First-principles data

compound, space group, case, functional, result
KLaSiS4, P2_1, "Pb-for-K substitution (Pb(K)), substitution level 1/4", r2SCAN+rVV10, cell spin magnetic moment 1 Bohr magnetons; maximum spin magnetic moment on a single atom 0.243 Bohr magnetons
SnHgS2, R-3m, "(11-20) surface plane, film 3.6 angstroms in thickness", r²SCAN, ionization potential (IP) 5.61 eV
ZnGa2S2Te2, P1, -, HSE, ΔEf -0.64 eV/atom
copper germanium sulphide, Imm2, -, SG4, "near-Fermi-level density of states (DOS, window half-width ≈ 0.4 eV) 0.135 states/eV per atom"
Y4Ge2N, I4/mmm, "(001) surface plane, film 15.1 angstroms in thickness", GGA-PBEsol, surface energy 0.87 J/m2
Ti3AuC, Pm-3m, "Mg-for-Ti substitution (Mg(Ti)), substitution level 1/21", r²SCAN, a 4.167 Å; avg. dopant–NN distance (2 neighbors) 2.121 Å; ΔV_atom/V_atom 0.289 %
Pb2SSe, Pm, "Br substituting for S (site 2 of 3), 1 in 6", GGA-PBEsol, a 6.051 Å; lattice parameter b 6.032 Å; c-axis lattice parameter 9.487 Å; avg. dopant–NN distance (6 neighbors) 3.188 Å; ΔV_atom/V_atom 1.788 %
CdF2, P42/mnm, "In substituting for Cd, 1 in 8", GGA-PBEsol, substitution energy -0.12 eV
TaSn3S4Se4, Pm, -, r2SCAN+D3(BJ), a 6.064 Å; lattice parameter b 7.499 Å; c-axis lattice parameter 6.475 Å; ρ 5.533 g cm⁻³; average nearest-neighbour interatomic distance 2.543 Å; angle between the a and c axes of the conventional cell 90.04 degrees
Sr2SnSb2, P4/mbm, "neutral Sb antisite on the Sn site (Sb(Sn)), 30-atom host supercell", r²SCAN, "near-Fermi-level density of states (DOS, window half-width ≈ 0.4 eV) 0.510 states/eV per atom"
SrCaMgP2, -, "thin film exposing the (110) face, film thickness ~8 Å, plane indexed on the ordered lattice, Hg replacing the outermost Ca atoms", GGA-PBEsol, ionization potential (IP) 3.87 eV
Ga4SiO8, C2/m, "(001) surface plane, film 7.5 angstroms in thickness", HISS, conduction band minimum below the vacuum level 4.74 eV
CaFe2Si2, I4/mmm, "(101) surface plane, film 10.8 angstroms in thickness", HSE, computed bandgap energy 0.00 eV
ordered Cd0.2Zn0.8Te, Cm, "(010) surface plane, film 6.5 angstroms in thickness", HSE, average nearest-neighbour interatomic distance 2.630 Å; distance between the top and bottom atomic planes of the slab 4.906 Å; minimum distance between any two atoms 2.592 Å
Ti2W10Al3Cu, Fmm2, -, HSE, ΔEf 0.02 eV/atom
Ru2SbAsS2, P2_1, -, r²SCAN, ΔEf -0.55 eV/atom